Calculated properties

(001) Ca2GeS4 surface [Fddd], 11.3 Å thick by HISS+SOC → theoretical band gap 3.79 eV